Compound & Symmetry & Method & Density [g/cm³] & Mean distance to the nearest neighbour [Å] & Lattice constant a [Å] & Lattice constant b [Å] & Lattice constant c [Å] & Β of the conventional cell [°] \\
\hline
GaAl3PSb3 & Pm & r²SCAN & 4.229 & 2.526 & 6.954 & 4.220 & 7.319 & 90.03 \\